Simulation summary

Within r²SCAN, LiCa2Si3 (space group #69) is found to have a ρ of 2.23 g/cm3, an energy relative to competing phases of 28 meV per atom, an E_coh per atom of 3.78 eV/atom and a D(EF) of 0.20 per eV per atom.

Mg4Ti6O4N5 (space group Cmmm) was studied in r²SCAN, where its ρ equals 4.57 g/cm3, its energy relative to competing phases equals 107 meV per atom, its E_coh per atom equals 5.92 eV/atom and its D(EF) equals 0.26 per eV per atom.